formula	case	theory	remark	q_IAO(Si) in the ground state [e]
SiO2 on the polar planes of SiC (4H polytype, model 4)	Si atom (bonded to 4 C at 1.88 to 1.89 Å; 6.4 Å into the 4H-SiC from the interface at the C face (000-1) of 4H-SiC) in a stack	HSE06	one small model of the interface	1.05
structural model 2 of SiO2 on (001)-oriented Si	Si atom (bonded to 1 H at 1.50 Å, 1 O at 1.74 Å and 3 Si at 2.39 to 2.50 Å; bonded to the added H; 0.8 Å into the Si from the interface) at interstitial H (charge -1; at the interface) in a stack	HSE06	one small model of the interface	0.51
SiO2/strained-Si0.75Ge0.25(110) (in-plane lattice constant of Si)	Si atom (bonded to 4 O at 1.60 to 1.62 Å; 3.9 Å into the amorphous SiO2 from the interface) in a stack	HSE06	one small model of the interface	1.85
Si(001) channel with La-doped HfO2/SiO2 as gate dielectric	Si atom (bonded to 1 O at 1.61 Å and 2 Si at 2.30 to 2.31 Å; 0.0 Å from the defect's centre; 0.9 Å into the Si from the Si/SiO2 interface at the channel's lower face) at a Si dangling bond (backed by two Si and one O) (charge +1; 0.9 Å into the Si from the Si/SiO2 interface at the channel's lower face) in a stack	HSE06	one small model of the interface	0.85